DFT results

Task: estimate the DFT-PBEsol result for AlBaCu<sub>2</sub>S<sub>4</sub> (I-42m).
Answer: formation energy -1.0 eV atom⁻¹

Task: estimate the hybrid DFT (HSE06) result for O<sub>4</sub>ScY (Cm).
Answer: softest optical mode frequency at q = 0 (negative if unstable) 168.6 cm-1